With r2SCAN+SOC, we obtain for a TiMo$_{2}$(110) slab [I4/mmm] (11.0 Å film) a work function of 4.54 eV. Calculations on an atomically thin sheet of WSnS$_{2}$Te$_{2}$ [Cm] (1 layer) with r2SCAN (remark: doubtful) yield a work function of 5.33 eV. Calculations on a Sc$_{3}$Ru$_{3}$Ge$_{2}$Si(10$\bar{1}$0) slab [P$\bar{6}$2m] (12.0 Å film) with r2SCAN yield a work function of 4.02 eV. Calculations on As$_\text{Te}$ (next to 1 Bi and 5 Sb) in a sheet of BiSb$_{3}$Se$_{4}$Te$_{2}$ (1 in 4) with LAK (remark: doubtful) yield a work function of 5.67 eV. With r2SCAN, we obtain for the (0001) surface of TiW3 [R-3m] (3.7 Å film) a work function of 3.69 eV. Calculations on a MoRh$_{3}$Zn$_{2}$(110) slab [P4/mmm] (4.0 Å film) with HSE06 yield a work function of 4.69 eV. With PBEsol, we obtain for a CaSc$_{2}$Pt$_{3}$(110) slab [P4/mmm] (9.2 Å film) a work function of 3.43 eV. Calculations on a Sc$_{5}$CuZn$_{4}$(101) slab [P4/mmm] (9.6 Å film) with r2SCAN+D3(BJ)-ATM yield a work function of 3.59 eV. Calculations on a CaCl2-type platinum dioxide(001) slab (6.3 Å film) with LAK yield a work function of 5.76 eV. Calculations on a La$_{6}$GaSb$_{2}$(10$\bar{1}$0) slab [P$\bar{6}$2m] (14.7 Å film) with r2SCAN+D3(BJ)-ATM+SOC yield a work function of 2.88 eV. Calculations on a SrAu$_{4}$ZnIn(100) slab [I$\bar{4}$m2] (10.6 Å film) with HSE06 yield a work function of 4.47 eV. Calculations on a (110) thin film of Hf$_{2}$Pt$_{2}$GaBi (about 9 Å thick, with P for the outermost Bi) with PBEsol yield a work function of 4.23 eV. Calculations on a (010) thin film of La$_{2}$C$_{2}$O (about 9 Å thick (on the ordered crystal's own axes), with N for the outermost C) with BLYP yield a work function of 1.19 eV. Calculations on a (0001) film of Sc3Zr (about 8 Å thick, with Lu for the outermost Sc) with MGGAC yield a work function of 4.03 eV. With HSE06, we obtain for the (110) surface of MgPdAuZn [F-43m] (8.8 Å film) a work function of 4.30 eV. With LDA, we obtain for an AuAg$_{4}$(110) slab [I4/mmm] (4.1 Å film) a work function of 4.81 eV.